Simulation summary

ζ-Fe2N-type W2C by PET-OMAD-S (machine-learned potential) → energy relative to the P-31m structure 0.86 meV/atom
HfCl3 in R-3, no. 148 by LDA (remark: doubtful: it includes the strain energy of another functional's geometry) → energy relative to the P-31m structure -0.17 meV/atom